First-principles data

titanium dioxide (TiO2) (P321) by r²SCAN → area-averaged γ of the equilibrium crystal shape (ECS) 1.06 J/m^2, degree of flatness of the equilibrium particle shape 1.03, elongation of the Wulff shape 1, Wadell sphericity of the Wulff polyhedron 0.95, formation energy at a particle size of 5 nm -3.204 eV/atom; vs measured: TiO2 (rutile, P42/mnm): mean surface energy 2.2 J/m² (anhydrous surface)
magnesium platinum tungsten oxide (Mg11PtW12O48) (P2) by r2SCANh → calculated band gap 1.9 eV
Al2Ge5O13 (P-1) by r2SCAN+rVV10 → density 5.69 g/cc, formation energy ΔEcp relative to the most competing phases 21 meV per atom, cohesive energy (E_coh) 5.49 eV/atom
B2CTiV (R3m) by r²SCAN → magnetic moment 0.0 μ_B/atom
lithium niobium oxide (LiNb4O8) (P-1) by r²SCAN → formation energy per atom -2.6 eV/atom
B8Ba23O24P8Pb (P3m1), (01-11)-oriented surface by r²SCAN (remark: may be polar) → surface energy 0.7 J/m^2
palladium aluminum fluoride (PdAl5F18) (P-1) by r²SCAN → compression modulus 49 GPa
vanadium tetrafluoride (VF4) (C2/c) by r2SCAN+U+rVV10 → magnetic moment 0.0 μ_B/atom
SrY2Ge4O12 (P4/nbm), (110) surface by r²SCAN → ionization energy 5.9 eV
iridium germanide (IrGe) (Pnma) by GGA-PBEsol → compression modulus 194 GPa
Co7Al3 intermetallic (C2/m) by r2SCAN, from the Fermi surface → mean intraband plasma frequency 5.40 eV
praseodymium borate (PrBO3) (Pnma) by r²SCAN → cell volume per atom 12 Å3/atom
Li2FeO3 (C2/m) by r2SCAN+U → compression modulus 106 GPa
barium aluminum hafnium oxide (BaAl2HfO6) (C2) by r²SCAN → cell volume per atom 14 Å3/atom
KRh4Ga5 (P4/nmm) by r2SCAN+rVV10 → magnetic moment 0.0 μ_B/atom
MgZn8As2Se4S2 (Imm2) by r2SCAN+rVV10 → compression modulus 67 GPa